Calculations on gaseous GaMe3(py)⁻ (doublet, anion of: trimethyl(pyridine)gallium) with ωB97X-D3(BJ) yield a Hirshfeld charge on the Ga atom of 0.42 e, a Hirshfeld charge on each methyl ligand of -0.30 e, a Hirshfeld charge on the pyridine ligand of -0.53 e, a Hirshfeld spin population on the Ga atom of 0.01, a Hirshfeld spin population on each methyl ligand of 0 and a Hirshfeld spin population on the pyridine ligand of 0.98.
Calculations on gaseous GaMe2(hmds)⁺ (doublet, cation of: (bis(trimethylsilyl)amido)dimethylgallium) with ωB97X-D3(BJ) yield a Hirshfeld charge on the Ga atom of 0.56 e, a Hirshfeld charge on each methyl ligand of -0.07 e, a Hirshfeld charge on the bis(trimethylsilyl)amido ligand of 0.57 e, a Hirshfeld spin population on the Ga atom of 0.02, a Hirshfeld spin population on each methyl ligand of 0.03 and a Hirshfeld spin population on the bis(trimethylsilyl)amido ligand of 0.93.